Calculated properties

Formula; System; Theory; Remark; Result
amorphous ternary oxide containing indium and gallium in a mole ratio of 1 to 1; "O atom (bonded to 3 In; 2.88 Å from the defect) at an O vacancy (charge 0; the missing O was bonded to 4 In; nearest metals In at 1.7 Å, In at 2.1 Å, In at 2.5 Å, In at 2.6 Å and Ga at 3.8 Å)"; HSE06 on r²SCAN geometries; "such values missed their lab check; a learned potential made the glass; includes a lasting rearrangement of the glass"; ¹⁷O quadrupole coupling C_Q (eQV_zz/h) 4.28 MHz
In-Ga-Zn oxide (amorphous, 2:1:2 metal atomic ratio); "O atom (bonded to 3 In and 1 Zn; 2.75 Å from the defect) at an O vacancy (charge 0; the missing O was bonded to 1 In, 1 Ga and 1 Zn; nearest metals Ga at 1.6 Å, Zn at 1.6 Å, In at 2.0 Å, In at 3.5 Å and Ga at 3.6 Å)"; DFT (r2SCAN); "not checked against measurements; a learned potential made the glass; with the core hole its sign may differ"; "O 1s binding energy shift without final-state effects, relative to the O average in the defect-free film 0.11 eV; initial-state oxygen 1s core-electron binding energy minus that of the same atom without the defect 0.05 eV"